Simulation summary

Task: estimate the HSE06-D3(BJ)//r2SCAN+rVV10 result for the reaction O-SiH2(NEt2)* + H2O → O-SiH(NEt2)(OH)* + H2 (co-reactant's ligand exchange; following O-H* + SiH2(NEt2)2 → O-SiH2(NEt2)* + HNEt2; the grafted Si is bonded to one O of the surface) on hydroxylated α-cristobalite SiO2(101) (single silanols, 4.9 OH/nm²) (computational cell spanning 1.63 nm^2) (remark: not checked against measurements; includes a rearrangement after desorption).
Answer: energy required to desorb the gaseous product -0.44 eV

Q: What does rev-vdW-DF2//r2SCAN+rVV10 give for the etch step (*N)SiF3 + Cl(g) → *N• + SiClF3(g) (Cl• breaking the last Si-N back bond, from the Si side; once the site has reacted with 2 HF) on β-Si3N4(0001) with 6.0 F and 6.0 NH per nm² (1.50 nm² cell) (remark: not checked against measurements)?
A: The energy change on desorption of the gaseous product is 0.31 eV.

Q: What does HSE06-D3(BJ)//r2SCAN+rVV10 with a ωB97M-V cluster correction give for the etch step (*Si)3Si(CH3) + HF(g) + H2O(g) → (*Si)2SiF(CH3) + *SiH + H2O(g) (HF breaking the Si-Si back bond, with H2O as the proton's relay) on silicon (111) with a full monolayer of CH3, one on each top-layer atom (lateral cell size: 1.15 nm²) (remark: not checked against measurements; a better way to the gas may need less)?
A: The E_des of the gaseous product is 0.20 eV.

Q: What does r2SCAN+rVV10 give for the reaction O-H* + Ga(NMe2)3 → O-Ga(NMe2)2* + HNMe2 (first ligand exchange) on hydroxylated (111) surface of bixbyite-type In2O3, bearing 3.4 bridging OH groups per square nanometre (1.78 nm² simulation cell) (remark: not checked against measurements; includes a rearrangement after desorption; the path is probably at a poor site)?
A: The ΔE_des of the gaseous product is -0.17 eV.

Task: estimate the RPBE//r2SCAN+rVV10 result for the reaction O-H* + Sn(tBu)(NMe2)3 → O-Sn(tBu)(NMe2)2* + HNMe2 (first ligand exchange) on hydroxylated α-Al2O3(0001), with 15.3 bridging OH per nm² (1.37 nm² cell) (remark: not checked against measurements; includes a rearrangement after desorption; other bonds change too).
Answer: energy required to desorb the gaseous product -1.63 eV